We ran r2SCAN on Sc8Si3Te4S in R-3m and found that its bare plasma frequency ωpl is 3.10 eV, its r.m.s. Fermi speed is 4.93 ×10⁵ m/s, its product of electrical resistivity ρ and carrier mean free path λ is 26.4 ×10⁻¹⁶ Ω m², its ħω_p,min is 2.46 eV, its plasma frequency along the direction where it is highest is 3.37 eV and its product of bulk resistivity and mean free path (ρ0λ) along the optimal axis is 22.8 ×10⁻¹⁶ Ω m².